DFT results

r2SCAN+rVV10 run on phosphosilicate glass (PSG) with P:Si = 1:8 (Si₃₂P₄O₇₄ model), reaction P-O + NH3 → P-NH2 + H-O of one molecule with one P-O bond, transition state for one 1.58 Å P–O bond chosen for a low TS energy, attacked P bonded to 4 O, leaving O bonded to 2 P with a bond angle of 132° (remark: the glass is a bond-switching model) finished: Bader charge of the attacked P = 3.62 e, Bader charge of the leaving O = -1.47 e, Bader charge of the molecule's N = -1.44 e, Bader charge of the transferred H = 0.53 e